[LDA] monoclinic Zn4S2SeTe (No. 8): conduction-band effective mass = 0.12 m_0
[r²SCAN+D3(BJ)] monoclinic AlScCs2Te4 (No. 5) (remark: doubtful): conduction-band effective mass = 1.17 m_0
[mBJ] tetragonal In4C2SSe (No. 82): conduction-band effective mass = 0.12 m_0
[MS1] trigonal CdLiRbS2 (No. 156): conduction-band effective mass = 0.25 m_0
[OFR2] BaSrSn2Te4 (P2/m): conduction-band effective mass = 0.22 m_0
[PBEsol] orthorhombic Zn7S6Te (No. 44): conduction-band effective mass = 0.15 m_0
[optB88-vdW] SrPbZnO2ICl (Cm): conduction-band effective mass = 0.80 m_0
[MS1] monoclinic Al2GaB2N5 (No. 8) (remark: doubtful): conduction-band effective mass = 0.42 m_0
[PBEsol] trigonal WSnBaO6 (No. 149): conduction-band effective mass = 0.64 m_0
[r²SCAN+D3(BJ)] orthorhombic InAlCdO4 (No. 74): conduction-band effective mass = 0.26 m_0
[LDA] rhombohedral PbAs2S4 (No. 166): conduction-band effective mass = 0.20 m_0
[HSE06] monoclinic VLiNa2S2Se2 (No. 3): conduction-band effective mass = 2.21 m_0
[r2SCAN] CsAgO2 (Pmmm): conduction-band effective mass = 0.88 m_0
[MS0] cubic SnOsTaLi (No. 216): conduction-band effective mass = 0.40 m_0
[PBEsol] monoclinic HgPbTeSe (No. 8): conduction-band effective mass = 0.58 m_0
[HSE12s] tetragonal SnSc2MgN4 (No. 121): conduction-band effective mass = 0.34 m_0
[TASK] tetragonal CdRbPO4 (No. 82): conduction-band effective mass = 0.64 m_0
[r²SCAN+rVV10] trigonal Na3ClF2 (No. 164): conduction-band effective mass = 0.53 m_0
[HSE12] triclinic AlTlZnSeTe3 (No. 1): conduction-band effective mass = 0.34 m_0
[PBEsol] orthorhombic BiSbOSe2 (No. 36): conduction-band effective mass = 0.28 m_0
[HSE06] monoclinic Tl2LiNa2Br5 (No. 12): conduction-band effective mass = 0.66 m_0
[PBEsol] Al6PAs2Sb3 (P3m1): conduction-band effective mass = 0.13 m_0
[r²SCAN+D3(BJ)] rhombohedral ScSI (No. 166): conduction-band effective mass = 2.14 m_0
[EV93] orthorhombic La2SeSCl2 (No. 31): conduction-band effective mass = 1.02 m_0